Simulation summary

TiV₂As₃ in #26 by r2SCAN => per-atom electron population of the occupied As(4p) states 3.8, occupied As 4p band center relative to the Fermi level -3.53 eV
MgGa₄O₇ in #15 by r2SCAN => elastic modulus c46 15.1 GPa
TlInGa₂Cl₈ in #147 by r2SCAN+rVV10 => shortest Ga–Cl distance 2.18 Å, shortest In–Cl distance 3.15 Å, shortest Tl–Cl distance 3.59 Å
ThSe₂Cl₂ in #12 by r2SCAN+rVV10 => ΔE_hull 31 meV atom⁻¹, cohesive energy 4.77 eV/atom, density 5.21 g/cm³, formation energy per atom including spin-orbit coupling -1.891 eV/atom
ScTa₂Al₄ in #139 by r2SCAN => reflectivity at 450 nm 51 %, reflectivity at 550 nm 51 %, reflectivity at 633 nm 48 %, reflectivity at 650 nm 48 %
Ag₃MnI₂Cl₆ in #12 by r2SCAN+U+rVV10 => magnetic moment per atom 0.23 μ_B/atom
RbMnPuCl₆ in #163 by r2SCAN+U => average atomic basin volume of rubidium from Bader analysis 29.6 Å³, average atomic basin volume of manganese from Bader analysis 11.5 Å³, average atomic basin volume of plutonium from Bader analysis 20.7 Å³, average atomic basin volume of chlorine from Bader analysis 34.6 Å³
C16H16N4O in P-1 by r2SCAN+rVV10 => energy separation between the two highest valence bands 0.21 eV